Calculated properties

RbCrS2O8 in P-3 by HSE06 -> calculated energy gap 5.01 eV
AlGa₄NP₄ in No. 160 by MS1 (remark: doubtful: it includes the strain energy of another functional's geometry) -> formation energy per atom -0.40 eV per atom